Calculated properties

## Zn4SeS3 (P-43m, cubic), substitutional antimony on the zinc site, alloy with an ordered atomic arrangement
DD-RSH-CAM results
d_min(Sb–S), q = +3: 2.37 Å
magnitude of the Sb displacement from its lattice site for defect charge +3: 0.06 Å
d_min(Sb–S), q = +2: 2.50 Å
magnitude of the Sb displacement from its lattice site for defect charge +2: 0.07 Å
d_min(Sb–S), q = +1: 2.57 Å
magnitude of the Sb displacement from its lattice site for defect charge +1: 0.45 Å